Crystal & System & Theory & Vacuum-referenced LUMO level of the slab after the step and desorption of any gaseous product [eV] \\
\hline
β-Si3N4(0001) with 6.0 NH2 and 6.0 NH per nm² & reaction Al-N-H* + SiH2Cl2 → Al-N-SiH2Cl* + HCl (next cycle's ligand exchange; following N-H* + AlMe3 → N-AlMe2* + CH4 and then N-AlMe2* + NH3 → N-AlMe(NH2)* + CH4 and then N-AlMe(NH2)* + NH3 → N-Al(NH2)2* + CH4; the grafted Al is bonded to one N and two NH2 of the surface), 1.50 nm² cell & HSE06-D3(BJ)//r2SCAN+rVV10 & -1.17 \\